We ran WC on the (110) face of cubic MoTi (Pm3̄m) (film thickness 11.1 Å) (remark: doubtful: it includes the strain energy of another functional's geometry) and found that its surface energy σ is 2.4 J/m².
When the (112̄0) face of rhombohedral In₂Ga₂PAs₃ (R3m) (film thickness 8.2 Å) is calculated with PET-MAD-S 1.6 (machine-learned potential), the surface energy σ is 0.6 J/m².
We ran BLYP on the (112̄0) face of trigonal Ga₃PAsSb (P3m1) (film thickness 8.1 Å) (remark: doubtful: it includes the strain energy of another functional's geometry) and found that its surface energy σ is 0.3 J/m².
We ran LDA on the (112̄0) face of rhombohedral InNbSi₂ (R3m) (film thickness 5.2 Å) (remark: doubtful: it includes the strain energy of another functional's geometry) and found that its surface energy σ is 1.2 J/m².
We ran PET-OMAD-S (machine-learned potential) on the (112̄0) face of rhombohedral thallium bismuth sulfide (R3̄m) (film thickness 6.1 Å) and found that its surface energy σ is 0.6 J/m².
We ran PBE on the (100) face of orthorhombic ordered W₀.₅Mo₀.₅ (Cmmm) (film thickness 4.7 Å) (remark: doubtful: it includes the strain energy of another functional's geometry) and found that its surface energy σ is 4.0 J/m².
We ran WC on the (110) surface of BaCaSi4 (C2221) (19.5 Å film) (remark: doubtful: it includes the strain energy of another functional's geometry) and found that its surface energy σ is 0.8 J/m².
When the (001) face of ullmannite-type PdSbS (film thickness 9.4 Å) is calculated with PBE, the surface energy σ is 0.4 J/m².
When the (100) face of rutile tin dioxide (film thickness 11.9 Å) is calculated with rSCAN (remark: doubtful: it includes the strain energy of another functional's geometry), the surface energy σ is 1.5 J/m².
We ran PET-OMat-S (machine-learned potential) on the (010) face of monoclinic Ni₂Cu₃Al₅ (Cm) (film thickness 6.0 Å) and found that its surface energy σ is 1.5 J/m².
We ran PBE on the (112̄0) face of rhombohedral Pb₄S₂SeTe (R3m) (film thickness 6.6 Å) and found that its surface energy σ is 0.4 J/m².
When the (010) surface of SnGe2Te3 (Cm) (8.5 Å film) is calculated with PBEsol, the surface energy σ is 0.3 J/m².
We ran PBE on the (100) face of monoclinic Sc₃In₂AlN₆ (C2/m) (film thickness 13.5 Å) and found that its surface energy σ is 0.7 J/m².
When the (010) surface of Ru3Al (Immm) (4.3 Å film) is calculated with SevenNet-l3i5 (machine-learned potential), the surface energy σ is 2.1 J/m².
We ran PBE on the (110) face of cubic GeNiSi (F4̄3m) (film thickness 7.8 Å) and found that its surface energy σ is 0.9 J/m².
We ran MACE-MPA-0 (machine-learned potential) on the (10-10) surface of TiNb2CN2 (P-3m1) (5.4 Å film) and found that its surface energy σ is 2.3 J/m².
When the (112̄0) face of trigonal ordered In₀.₅Al₀.₅N (P3m1) (film thickness 8.2 Å) is calculated with PET-OMAD-S (machine-learned potential), the surface energy σ is 1.5 J/m².
We ran PET-OMAD-S (machine-learned potential) on the (010) surface of Ca2PbO4 (Pbam) (5.0 Å film) and found that its surface energy σ is 1.1 J/m².
We ran PW91 on the (001) face of orthorhombic nickel monoaluminide (Pmmn) (film thickness 5.1 Å) (remark: doubtful: it includes the strain energy of another functional's geometry) and found that its surface energy σ is 1.1 J/m².
When the (100) surface of LaY3P4 (I4/mmm) (5.8 Å film) is calculated with MACE-MPA-0 (machine-learned potential), the surface energy σ is 0.8 J/m².
When the (112̄0) face of hexagonal NiCu (P6̄m2) (film thickness 4.9 Å) is calculated with PBEsol, the surface energy σ is 2.4 J/m².
When the (010) surface of Ti2AlSi3 (Amm2) (5.4 Å film) is calculated with PBEsol, the surface energy σ is 2.4 J/m².
When the (100) face of orthorhombic ThFe₂CSi (Cmcm) (film thickness 3.9 Å) is calculated with MACE-MPA-0 (machine-learned potential), the surface energy σ is 1.8 J/m².
When the (311) face of cubic AuGe₂ (Fm3̄m) (film thickness 5.6 Å) is calculated with PET-MAD-S 1.6 (machine-learned potential), the surface energy σ is 0.7 J/m².
We ran LDA on the (101̄1) face of hexagonal niobium diboride (film thickness 16.6 Å) (remark: doubtful: it includes the strain energy of another functional's geometry) and found that its surface energy σ is 2.3 J/m².
When the (001) face of orthorhombic W₂MoSi₆ (C222) (film thickness 6.6 Å) is calculated with PET-MAD-S 1.6 (machine-learned potential), the surface energy σ is 2.0 J/m².
We ran PET-OMAD-S (machine-learned potential) on the (112̄0) face of trigonal Cd₃S₂Se (P3̄m1) (film thickness 5.8 Å) and found that its surface energy σ is 0.8 J/m².
When the (112̄0) face of rhombohedral MgAu₂PbSn₂ (R3m) (film thickness 6.9 Å) is calculated with r2SCAN (remark: doubtful: it includes the strain energy of another functional's geometry), the surface energy σ is 0.7 J/m².
We ran PET-OMat-S (machine-learned potential) on the (110) face of tetragonal TiNbRuAl₂ (I4mm) (film thickness 8.7 Å) and found that its surface energy σ is 1.7 J/m².
We ran WC on the (100) surface of Mg4ZnO5 (C2/m) (17.2 Å film) (remark: doubtful: it includes the strain energy of another functional's geometry) and found that its surface energy σ is 3.4 J/m².
We ran CHGNet 0.3.0 (machine-learned potential) on the (001) face of fcc cobalt (film thickness 8.7 Å) and found that its surface energy σ is 1.6 J/m². When Co (Fm-3m) is measured, the mean surface energy is 2.282 J/m² (high temperature, near melting point).
When the (110) face of orthorhombic CoSbO₄ (Imma) (film thickness 8.4 Å) is calculated with PET-MAD-S 1.6 (machine-learned potential), the surface energy σ is 1.2 J/m².